1. cubic diamond (C): r²SCAN (remark: without LO-TO splitting) highest-frequency Γ mode without LO–TO splitting 1323 cm-1 [experiment: highest zone-centre phonon = 1332 cm⁻¹ (diamond, single crystal, T2g, Raman)]